First-principles data

reaction Mo((CH3)3CN)Cl2* → Mo((CH3)3CN)Cl* + Cl* on Mo(110); r²SCAN+rVV10//rev-vdW-DF2 (remark: the same calculation in rev-vdW-DF2 missed its lab check; a bond is so stretched that an adsorbate may be little more than its pieces; no saddle, as the path falls straight to the products; the top lies below the separated reactants or products); energy barrier of the proposed pathway from the adsorbed reactant: -0.03 eV
Ga dangling bond (backed by two As and one O) with added OH near the interface of Al2O3 on Ga-terminated GaAs(001), d = 0.7 Å into GaAs, measured from interface 1 (Al2O3 on the upper, cation-terminated (001) face of GaAs); r²SCAN (remark: one site in one model; the passivant also bonds to other atoms; its depth differs with its charge; this method missed its lab check); relaxed O-H bond length, charge 0: 0.971 Å; harmonic O-H stretch wavenumber, charge state 0: 3612 cm-1; anharmonic O-H stretch wavenumber, charge state 0: 3390 cm-1; harmonic O-D stretch wavenumber at charge state 0: 2630 cm-1; O-D stretch frequency including anharmonicity, defect charge 0: 2512 cm-1
amorphous Si2N2O, reaction Si-O + H2S → Si-SH + H-O of one molecule with one Si-O bond, at one 1.64 Å bond picked as typical, with the attacked Si bonded to 1 O and 3 N, and the leaving O to 2 Si at an angle of 133° to the bond, at the transition state; r²SCAN+rVV10 (remark: a learned potential made the glass; the attacked bond doesn't fully break); imaginary frequency ωi of the unstable mode in an otherwise rigid glass: 246 cm-1; d(Si–O) between the attacked and leaving atoms: 1.84 Å; distance between the attacked Si and the S of the molecule: 2.44 Å; S–H distance (S from the molecule, H the transferred atom): 1.82 Å; r(leaving O···transferred H): 1.04 Å
β-Si3N4(0001) with 6.0 NH2 and 6.0 NH per nm², O atom (bonded to C and Ti; accepting an H bond from N; one of 4 alike) of intact adsorbed Ti(OMe)4, coverage 0.67 per nm²; r²SCAN ΔSCF on r²SCAN+rVV10 geometries (remark: not checked against measurements); core-level O 1s binding-energy shift (relative to O bonded to C and Ti in gaseous Ti(OMe)4): -1.65 eV; initial-state part of the O 1s shift (relative to O bonded to C and Ti in gaseous Ti(OMe)4): -0.65 eV; final-state (screening) part of the O 1s shift (relative to O bonded to C and Ti in gaseous Ti(OMe)4): -1.00 eV
the reaction AlH(CH3)2* → AlH(CH3)* + CH3* on Al-terminated NiAl(100); harmonic transition-state theory on optB88-vdW//rev-vdW-DF2 (remark: the same calculation in rev-vdW-DF2 missed its lab check on barriers; the saddle has no imaginary mode on a rigid slab); log10 of the forward rate constant in s⁻¹ at 200 °C: 12.7; log10 of the forward rate constant in s⁻¹ at 300 °C: 12.7; log10 of the forward rate constant in s⁻¹ at 400 °C: 12.7; log10 of the reverse rate constant in s⁻¹ at 300 °C, per site at unit coverages: 5.6; log10 of the reactive sticking coefficient at 300 °C: 0.0
amorphous In-Ga-O with In:Ga = 1:2, In atom (with a share of the trapped electrons; neighbours O at 2.19, 2.19, 2.27, 2.36 and 2.40 Å; nearest metal Ga at 2.74 Å; 2.23 Å from the defect) at an O vacancy holding one H (charge -1; as H on metal; the missing O was bonded to 1 In and 2 Ga; nearest metals Ga at 1.7 Å, Ga at 1.9 Å, In at 2.2 Å, In at 3.2 Å and Ga at 3.5 Å); LAK on r²SCAN geometries (remark: such values missed their lab check, which had only other elements; a learned potential made the glass; the structure isn't a minimum in HSE06; metals trap two of the electrons, and in HSE06 such forms are almost never as stable as charge +1); ¹¹⁵In quadrupolar coupling constant C_Q: -136 MHz; electric field gradient asymmetry parameter: 0.54
HCl* → Cl* + H*, NiSi(111), Ni/Si-terminated, 6.9 Cl·nm⁻² pre-adsorbed, supercell area of 1.16 nm²; harmonic transition-state theory on optB88-vdW//rev-vdW-DF2 (remark: the same calculation in rev-vdW-DF2 missed its lab check on clean surfaces' barriers); log10 of the forward rate constant in s⁻¹ at 200 °C: 5.4; log10 of the forward rate constant in s⁻¹ at 300 °C: 6.5; log10 of the forward rate constant in s⁻¹ at 400 °C: 7.4; log10 γ (reaction probability per gas-phase collision with the surface, no blocking by the layer, 300 °C): -5.0
single Cr atom adsorbed at the B step edge (triangular microfacet) of Rh(111); RPBE (remark: the same calculation in r2SCAN+rVV10 missed its lab check on barriers; the search for paths was incomplete; a saddle lies slightly off the traced path); Ea for hopping on the upper terrace: 0.122 eV; ledge diffusion barrier, hopping at the foot of the step: 0.262 eV; E_hop for descent over the step (from the upper edge): 0.484 eV; Ehrlich-Schwoebel (ES) barrier, hopping mechanism, as descent saddle minus terrace saddle: 0.426 eV; exchange barrier for interlayer transport down the step, measured from the upper-edge site: 0.301 eV; Schwoebel barrier for exchange at the step edge (descent saddle less terrace saddle): 0.242 eV